Computed values

Formula; Symmetry; Case; Functional; Remark; Result; expt.
(010) orthorhombic Mg2CdO3 surface; Immm, #71; 6.7 Å slab; HSE06@PBE; -; electron affinity 2.86 eV; -
(0001) β-Si3N4 surface; -; 7.3 Å slab; LAK; -; electron affinity 3.60 eV; Si3N4 (amorphous): electron affinity 2 eV
rhombohedral ZrTiN2; R-3m, #166; -; DFT-LDA; -; density of states within about 0.4 eV of the Fermi energy 0.361 states/eV per atom; -
triclinic AuGaGeTe3Se; P1, #1; -; MACE-MPA-0 (machine-learned potential); -; volume 30.5 Å³ per atom; -
(11-20) rhombohedral AlGaO3 surface; R3c, #161; 4.9 Å slab; PBE+D4; -; VBM depth below vacuum 6.75 eV; -
(10-10) hexagonal ZrSiC2 surface; P63mc, #186; 14.3 Å slab; HSE06@PBE; -; theoretical energy band gap 0.70 eV; -
orthorhombic Cu2InGaO4; Pnnm, #58; -; DFT (PBE); -; "G_H 44.91 GPa; VRH-averaged elastic modulus E 121.0 GPa; Hill-averaged Poisson ratio 0.347"; -
bcc Sb; -; -; r²SCAN+SOC; -; theoretical energy band gap 0.00 eV; Sb (amorphous): band gap 0.1 eV
(010) orthorhombic CoNiGeSi surface; Pmc21, #26; 5.8 Å slab; DFT (PBEsol); -; density of states within about 0.2 eV of the Fermi energy 0.446 states/eV per atom; -
Cu2O; Pn-3m; neutral O interstitial, 24-atom cell; DFT (PBEsol); doubtful: the moment doesn't fit the electron count, so bands are partly filled on this k-mesh; "M_tot per cell 1.671 Bohr magnetons; largest atomic spin magnetic moment 0.331 Bohr magnetons"; -
hexagonal CsVF4; P-62m, #189; -; PET-OMat-S (machine-learned potential); -; "elastic stiffness coefficient c44 9.95 GPa; Hill-averaged Poisson ratio 0.267; isotropic aggregate V_P 3.540 km s⁻¹; v_t (polycrystal) 1.996 km s⁻¹; Debye temperature derived from elastic moduli 248.0 K"; -
Ru3IrO8; P2/m; -; DFT (PBEsol); -; density of states within about 0.4 eV of the Fermi energy 0.591 states/eV per atom; -
triclinic Pd3PtSe4S4; P-1, #2; -; DFT (PBE); doubtful: it relaxed to a cell whose proportions differ from the given one's by over 8%; volume 23.5 Å³ per atom; -
tetragonal Cu2TlSe2; I4/mmm, #139; -; WC; -; theoretical energy band gap 0.00 eV; -
(110) tetragonal WNi surface; P4/mmm, #123; 5.6 Å slab; DFT-LDA; -; vacuum work function 4.69 eV; -
w-BN; P63mc; (11-20) surface, 3.8 Å film; DFT (PBEsol); -; electron affinity 4.14 eV; BN (cubic, F-43m): electron affinity -0.3 eV